Simulation summary

HSE06 gives Si-site La in zircon-type HfSiO4 (remark: less sure for a partly filled d or f shell; a charge may not be stable; the host's gap may be too narrow; not checked against measurements) a (0/-) thermodynamic transition level above the valence band edge of 2.21 eV and a (0/-) thermodynamic transition level below the conduction band edge of 5.00 eV. G₀W₀@r2SCAN + r2SCAN+rVV10 relaxation energies gives Zn-site Si in ZnTe (remark: a charge may not be stable; spin-orbit coupling matters here, and is left out; not converged with the cell's size; not checked against measurements) a (0/2-) thermodynamic transition level above the valence band edge of 2.46 eV.